Within LDA, a 2D sheet of WTaSe₄ (biaxially strained in plane by +2.25%) is found to have a work function φ of 5.63 eV.
A 2D sheet of MoZrP₂Cl₂ was studied in PBEsol (remark: doubtful), where its work function φ equals 5.20 eV.
Within LDA, a 2D sheet of ordered TiSnS₃.₅Se₀.₅ (uniaxial ε = +0.8% along the shortest lattice translation) (remark: doubtful) is found to have a work function φ of 6.24 eV.
Within LDA, a sheet of Ga2Se2Te (on the lattice of Sb2Se2Te) (remark: doubtful) is found to have a work function φ of 6.09 eV.
Within PBE, a 2D sheet of RuIrCl₆ (ε = +2% along the shortest lattice translation, zero transverse strain) is found to have a work function φ of 5.92 eV.
A 2D sheet of TaTeSe was studied in LDA, where its work function φ equals 5.35 eV.
A 2D sheet of TiSe₂ was studied in PW91, where its work function φ equals 5.39 eV.
A 2D sheet of Cd₂AsBr (uniaxially strained in-plane by +0.8%, normal to a shortest lattice vector) was studied in PBE, where its work function φ equals 4.57 eV.
Within r2SCAN+SOC, a 2D sheet of ReMoS₄ is found to have a work function φ of 4.55 eV.
Within LDA, a 2D sheet of InCuAsCl (remark: doubtful) is found to have a work function φ of 4.39 eV.
A 2D sheet of MoSnNb₂S₈ (uniaxial ε = +0.8% along the shortest lattice translation) was studied in PBEsol, where its work function φ equals 5.98 eV.
A sheet of WTaS3Se was studied in PBE (remark: doubtful), where its work function φ equals 5.78 eV.
Within r2SCAN, a sheet of VS2 is found to have a work function φ of 5.51 eV.
Within vdW-DF-cx, a 2D sheet of Fe₂SbCl (with the lattice vectors of Fe₂AsCl) (remark: doubtful) is found to have a work function φ of 4.99 eV.
Within PBE, a 2D sheet of NiO is found to have a work function φ of 4.91 eV.
Within LDA, a 2D sheet of MoS₂ (biaxially strained in plane by +0.5%) is found to have a work function φ of 5.93 eV.
A 2D sheet of HfWTe₄ was studied in LDA, where its work function φ equals 5.27 eV.
Within AM05, a 2D sheet of Ta₂GeO₂ is found to have a work function φ of 5.04 eV.
Within PBE, a 2D sheet of SnHfSe₂Te₂ (biaxially strained in plane by -1.5%) (remark: doubtful) is found to have a work function φ of 5.28 eV.
Within MS2, a sheet of NbWS4 is found to have a work function φ of 6.04 eV.
Within WC, a 2D sheet of ordered TiPtS₂Te₁.₅Se₀.₅ (remark: doubtful) is found to have a work function φ of 4.60 eV.
Within PBEsol, a sheet of HfTiMoS6 is found to have a work function φ of 5.70 eV.
A 2D sheet of TaS₂ was studied in PBEsol, where its work function φ equals 5.10 eV.
Within PBEsol, a 2D sheet of MoTiTe₄ (uniaxial ε = +1% along the shortest lattice translation) (remark: doubtful) is found to have a work function φ of 5.01 eV.